Compound & Space group & System & Method & Remark & Result \\
\hline
Hf2TaNbGe2 & Immm & +3% shear strain between [001] and [010] & r²SCAN & without LO-TO splitting & highest phonon wavenumber at q = 0 (without LO–TO splitting) 281 cm⁻¹ \\
Ag1 Ca1 In1 Si2 & I$\bar{4}$m2, no. 119 & - & r²SCAN & - & formation energy from the elements -0.19 eV per atom \\
Ga$_2$In$_2$LuN$_5$ & Imm2, no. 44 & - & GGA-PBEsol & - & hole eff. mass (directional harmonic avg.) 0.647 m₀; Hill-averaged shear modulus G$_H$ 55.14 GPa; E$_{VRH}$ 147.3 GPa; Poisson's ratio from the Hill-averaged bulk and shear moduli 0.336; polycrystalline longitudinal elastic wave velocity v$_l$ 5.518 km s⁻¹ \\
Ba2ZnSeO6 & Fm-3m & - & AM05 & - & minimum optical phonon frequency ω$_{min}$ at the Γ point (imaginary modes negative) 129.8 cm⁻¹ \\